According to PBE+D3, Li2Pb2Mg2O5 [P-3m1] has a volume of 12.2 Å³ per atom.